Calculations on a surface Rh atom (bonded to H and 9 Rh, and to Si of the adsorbate; 0.1 Å above the adsorbate-free surface's top heavy atom; one of 3 alike) beside reacted SiH3(NMe2) (split into C2H6NSi (on Rh) and 3 × H (on Rh)) on bare Rh(111) (coverage 1.01 per nm²) with PBEsol ΔSCF on r2SCAN+rVV10 geometries (remark: its lab check passed, but had no case like this; other products may be lower) yield a Rh 3d5/2 core-level binding energy relative to E$_F$ (calibrated against one experimental peak) of 306.99 eV and a Rh 3d5/2 binding energy shift relative to the substrate peak of -0.23 eV.